First-principles data

With PET-OMAD-S (machine-learned potential), we obtain for K5Ca2Bi3 (space group I4/mmm) a ΔEf of -0.55 eV per atom.

Calculations on a (11-20) slab of HfZrCN (space group #160) (9.8 Å film) with PBE yield a work function φ of 3.19 eV.

With PBEsol, we obtain for a (100) slab of Ag2In5 (space group #12) (5.0 Å film) a work function φ of 4.03 eV.

Calculations on a (100) slab of GaAlAs2 (space group #5) (20.3 Å film) with PBE yield a nearest-neighbor distance averaged over all atoms of 2.478 angstrom, a slab thickness between the outermost nuclei of 18.81 angstrom and a shortest interatomic contact of 2.447 angstrom.

With PET-OMat-S (machine-learned potential), we obtain for a (11-20) slab of LiAlS2 (space group #156) (11.3 Å film) a γ_surf of 0.25 J m-2.

Calculations on Al3InP4 (space group #215) with r²SCAN (remark: doubtful: it includes the strain energy of another functional's geometry) yield an enthalpy of mixing ΔH_mix from the F-43m end members AlP and InP of 10.90 meV atom⁻¹.

With PBE, we obtain for a (100) slab of Ni2B (space group #140) (7.5 Å film) a nearest-neighbor distance averaged over all atoms of 2.015 angstrom, a slab thickness between the outermost nuclei of 6.454 angstrom and a shortest interatomic contact of 1.957 angstrom.

With PBE, we obtain for TaTiRu2 (space group #123) a lattice constant a of 3.112 angstrom, a length of lattice vector c of 6.302 angstrom, a calculated density of 11.72 g/cm3, a nearest-neighbor distance averaged over all atoms of 2.692 angstrom and a shortest interatomic contact of 2.677 angstrom.

With PBEsol, we obtain for a (11-20) slab of WSiC2 (space group #156) (9.3 Å film) a γ_surf of 2.26 J m-2.

Calculations on Ta_Ag (q = 0) in LiAgTa2O6 (space group #146) (40-atom cell) with PBEsol (remark: doubtful: the moment doesn't fit the electron count, so bands are partly filled on this k-mesh) yield a net μ_spin per cell of 0.718 Bohr magnetons and a highest spin magnetic moment among all atomic sites of 0.115 Bohr magnetons.

Calculations on a (001) slab of Fe3Co2 (space group #139) (21.1 Å film) with PBEsol yield a net magnetization of 2.32 μB/atom.

Calculations on a (001) slab of W2MoSi6 (space group #69) (20.4 Å film) with WC yield a DOS within ~0.2 eV of EF of 0.307 states/eV per atom.

Calculations on Mn3Co2IrGe6 (space group #65) with MACE-MPA-0 (machine-learned potential) (remark: doubtful: the cell and its end members may not have kept one structure) yield an enthalpy of mixing ΔH_mix from the P6/mmm end members MnCoGe2 and MnIrGe2 of -24.17 meV atom⁻¹.

Calculations on In3AlN4 (space group P3m1) with LDA yield a lattice constant a of 3.389 angstrom and a length of lattice vector c of 11.08 angstrom.

Calculations on the (11-20) surface of ScAl3N4 (space group P3m1) (8.0 Å film) with vdW-DF-cx (remark: doubtful: it includes the strain energy of another functional's geometry) yield a γ_surf of 2.16 J m-2.

With PBEsol, we obtain for a (110) slab of TaWO4 (space group #109) (9.8 Å film) a work function φ of 4.94 eV.

With RPBE, we obtain for P_C (next to 3 Si and 1 Ta) in TaSiC2 (space group #156) (12.5% P) (remark: doubtful: the average over energy may be far from the value at the Fermi level itself, and can even change the other way) a DOS within ~0.4 eV of EF of 0.283 states/eV per atom.

Experiment gives AlF3 (R-3c) a band gap of 11.0 eV (approximate value). With HSE06@PBE, we obtain for AlF3 (space group #221) a calculated band gap Eg of 10.03 eV.

Experimentally, Bi2Te3 (R-3m) has an ionisation energy of 5.3 eV (photoemission threshold). Calculations on a sheet of rhombohedral Bi2Te3 (space group R-3m) (2 layers) with r2SCAN+D3(BJ) yield an E_vac − E_VBM of 5.25 eV.

Calculations on Ga_P (q = 0) in GaAl3As2SbP (space group #6) (32-atom cell) with LDA yield a highest spin magnetic moment among all atomic sites of 0.022 Bohr magnetons.

With SevenNet-0 (machine-learned potential), we obtain for a (001) slab of RuFe2 (space group #69) (12.4 Å film) a γ_surf of 1.99 J m-2.

Calculations on TiGaO3 (space group R3c) with PBEsol yield a ΔEf of -2.33 eV per atom.

With PBEsol, we obtain for a 2D sheet of HfZrSnSe2S4 (remark: doubtful) an E_vac − E_VBM of 6.07 eV.

In experiments on bulk Al (phase not stated), the band gap is 0 eV (a metal, no gap). Calculations on a (10-10) slab of dhcp Al (7.4 Å film) with PBE+D3(BJ) yield a calculated band gap Eg of 0.00 eV.